crystal & space group & case & theory & remark & result \\
\hline
FeNi₅Pd₂ & I4/mmm, No. 139 & - & HSE12s & - & theoretical energy band gap 0.00 eV \\
PtY₅Zn₄ (101) surface & P4/mmm, No. 123 & t_film = 6.9 Å & HSE06 hybrid DFT & - & electronic DOS in a window of about ±0.2 eV centered on the Fermi energy 0.768 states/eV per atom \\
Sr2Au3Ga6 & P31m & - & DFT (PBEsol) & - & electronic DOS in a window of about ±0.4 eV centered on the Fermi energy 0.410 states/eV per atom \\
wurtzite-stannite Cu₂GeHgS₄ & Pmn2₁, No. 31 & Bi-for-Ge substitution, 1 out of 4 & r2SCAN meta-GGA & - & energy of substitution 1.47 eV \\
LaRh6Ge3As & P-6m2 & Pb substituting for Ge, 1 in 9 & HSE06 hybrid DFT & - & electronic DOS in a window of about ±0.4 eV centered on the Fermi energy 0.263 states/eV per atom \\
As₂PPd₈ & P1̄, No. 2 & neutral Pd vacancy (11-fold site), 33-atom host supercell & rev-vdW-DF2 & - & electronic DOS in a window of about ±0.4 eV centered on the Fermi energy 0.373 states/eV per atom \\
Ni₂Si₂Zr & I4/mmm, No. 139 & Ir-for-Si substitution, 1 out of 10 & HISS & - & electronic DOS in a window of about ±0.4 eV centered on the Fermi energy 0.372 states/eV per atom \\
CFeGe₂MnSc₂ (010) surface & Cm, No. 8 & t_film = 3.7 Å & DFT-LDA & - & net magnetic moment μ 0.42 μB/atom \\
Fe2NiB2 & P4/mbm & Co substituting for Fe, 1 in 16 & HSE06 hybrid DFT & - & electronic DOS in a window of about ±0.4 eV centered on the Fermi energy 0.238 states/eV per atom; spin polarization around the Fermi energy -26.26 %; net spin magnetisation per cell 43.58 μB; largest on-site spin moment 2.731 μB \\
Zr2N2O & Immm & under +3% of biaxial strain in the (100) plane (on the ordered crystal's own axes) & HSE06 hybrid DFT & - & theoretical width of the largest electronic gap close to EF 2.962 eV; theoretical ε(lowest unoccupied) − ε(highest occupied) 2.962 eV \\
GaAlTeSe & P3m1 & neutral Se-on-Ga antisite (next to 1 Al and 3 Te), 48-atom cell & DD-PBE0 & doubtful: the run may have ended in a false, metastable or unconverged electronic or spin state & theoretical width of the largest electronic gap close to EF 0.514 eV; theoretical ε(lowest unoccupied) − ε(highest occupied) 0.000 eV; net spin magnetisation per cell 0.500 μB; largest on-site spin moment 0.196 μB \\
Mg₇YZn₅ & Cm, No. 8 & neutral Zn vacancy (12-fold site), 26-atom host supercell & r2SCAN-L & - & electronic DOS in a window of about ±0.4 eV centered on the Fermi energy 0.407 states/eV per atom \\
ordered Sn₀.₄₃₇₅Si₀.₀₆₂₅Ge₀.₅ & P1, No. 1 & neutral F at an interstitial site, vs. pure elements, 32 atoms/cell & vdW-DF3-opt2 & doubtful: it includes the strain energy of another functional's geometry & energy of formation -2.80 eV \\
BiGeLiTe₃ & P3m1, No. 156 & - & r2SCAN meta-GGA & - & a-axis lattice constant 4.320 Å; cell parameter along the c axis 10.79 Å \\
NbWO5 & P4/nmm & - & r2SCAN meta-GGA & - & theoretical energy band gap 0.00 eV \\
SnTi₂Zn & I4/mmm, No. 139 & Zr-for-Ti substitution, 1 out of 18 & HSE06 hybrid DFT & - & electronic DOS in a window of about ±0.4 eV centered on the Fermi energy 0.501 states/eV per atom \\
ScPt2In & P4/mmm & (110) surface, 17.0 Å film & r2SCAN+SOC & - & electronic DOS in a window of about ±0.2 eV centered on the Fermi energy 0.378 states/eV per atom \\
Rh₃SiY₂ & P6₃/mmc, No. 194 & - & SG4 & doubtful: it includes the strain energy of another functional's geometry & E_f -0.96 eV atom⁻¹ \\
Mg2Mo3O8 & P63mc & Sr substituting for Mo, 1 in 6 & r2SCAN meta-GGA & doubtful: the cells may differ in a second way, such as a distortion that only some of them made, so their differences needn't come from the stated change & a-axis lattice constant 6.115 Å; cell parameter along the c axis 9.903 Å \\
GaMgPd₂Sr & I4̄m2, No. 119 & - & DFT (PBEsol) & - & electronic DOS in a window of about ±0.4 eV centered on the Fermi energy 0.450 states/eV per atom \\
CrMoN₄W₂ & P6̄m2, No. 187 & neutral N vacancy (next to 3 Cr and 3 W), 32-atom host supercell & MGGAC & - & electronic DOS in a window of about ±0.4 eV centered on the Fermi energy 0.444 states/eV per atom \\
Ti2NbGe6 & C222 & - & PET-OMAD-S (machine-learned potential) & - & cell volume per atom 15.6 Å3/atom \\
IrMg₆Pd₂ & P3̄m1, No. 164 & neutral Mg vacancy (next to 1 Ir, 3 Mg and 3 Pd), vs. pure elements, 36 atoms/cell & HSE06 hybrid DFT & doubtful: it includes the strain energy of another functional's geometry & energy of formation 0.65 eV \\
Ba₂Pt₅Si & I4mm, No. 107 & - & r2SCAN meta-GGA & - & electronic DOS in a window of about ±0.4 eV centered on the Fermi energy 0.333 states/eV per atom \\
AgAl₄Ni₃ (110) surface & P4/mmm, No. 123 & t_film = 6.1 Å & r2SCAN+rVV10 & - & work function 4.84 eV \\
CrMnSi₂Y & I4̄m2, No. 119 & La-for-Y substitution, 1 out of 5 & v2-sregTM & - & electronic DOS in a window of about ±0.4 eV centered on the Fermi energy 0.671 states/eV per atom; spin polarization around the Fermi energy 10.18 %; net spin magnetisation per cell 2.198 μB; largest on-site spin moment 2.713 μB \\
AgAu₂Cd₂MgY₃ & Amm2, No. 38 & - & r2SCAN meta-GGA & - & density 8.291 g cm⁻³; average nearest-neighbor distance 2.879 Å; a-axis lattice constant 3.976 Å; cell parameter along the b axis 13.39 Å; cell parameter along the c axis 7.655 Å; mean separation ⟨d⟩ between magnesium and its 12 closest neighbors 3.196 Å \\
Al₂Pt₈Rh (100) surface & C2/m, No. 12 & t_film = 13.3 Å & r2SCAN+SOC & - & electronic DOS in a window of about ±0.2 eV centered on the Fermi energy 0.948 states/eV per atom \\
SrMgPdGe2 & I-4m2 & In substituting for Pd, 1 in 5 & MACE-MPA-0 (machine-learned potential) & - & energy of substitution 0.81 eV \\
Hg₂MgTe₄Zn & P3m1, No. 156 & Au-for-Zn substitution, 1 out of 4 & HSE06 hybrid DFT & doubtful: it includes the strain energy of another functional's geometry & energy of substitution 1.58 eV \\
MgNb₂S₄ (001) surface & Pnnm, No. 58 & t_film = 5.0 Å & HISS & doubtful: it includes the strain energy of another functional's geometry & surface formation energy 1.38 J m-2 \\
F₄GeMg & P1, No. 1 & isolated sheet, thickness 1 layer & rVV10 & - & E_f -2.86 eV atom⁻¹ \\